| Crystal | Space group | System | Method | Remark | Result |
|---|---|---|---|---|---|
| beta-trisilicon tetranitride | - | +2.25% shear strain between [0001] and [11-20] | PBEsol | - | lowest optical phonon at the zone centre (negative if imaginary) 174.0 cm⁻¹ |
| Ru5TaSi4 | P4/mmm, No. 123 | - | PET-MAD-S 1.6 (machine-learned potential) | - | lowest optical phonon at the zone centre (negative if imaginary) 55.28 cm⁻¹ |
| LiTaN2 | I-42d | - | DSH | - | theoretical smallest direct gap 3.964 eV |
| TaIrRhIn | I-4m2 | - | LDA | - | density of states within about 0.2 eV of the Fermi level 0.403 states/eV per atom; mean Fermi velocity 3.124 10⁵ m/s |
| Ba2Rh2Si3Ge3 | C2 | - | LDA | doubtful: it includes the strain energy of another functional's geometry | formation energy -0.61 eV per atom |
| RuMo2V3 | P4/mmm, No. 123 | - | optB88-vdW | - | density of states within about 0.2 eV of the Fermi level 0.744 states/eV per atom |
| ordered CaZn0.5Cd1.5GaAl | C2, No. 5 | - | r2SCAN+D3(BJ)-ATM | - | theoretical band gap 0.00 eV |
| 2H-VSe2 | P63/mmc | - | r2SCAN+rVV10 | doubtful: the gap is so narrow that the bands may be crossed or inverted | theoretical band gap 0.14 eV |